Al2Ti2GeO9 (space group C2/m, No. 12), N_O center (site 1 of 7), 1 in 18
functional: TM
remark: doubtful: it includes the strain energy of another functional's geometry
ΔE_sub: 4.48 eV